Calculations on the (001) rock-salt SrS surface (space group Fm-3m) (17.7 Å thick film) with DFT (LDA) yield a mean nearest-neighbour (NN) spacing of 2.935 Å, a film thickness (nucleus to nucleus) of 14.78 Å and a shortest nearest-neighbor distance of 2.904 Å. With vdW-DF-cx, we obtain for TiIrBr6 (space group C2/c) an E_f of -1.10 eV atom⁻¹.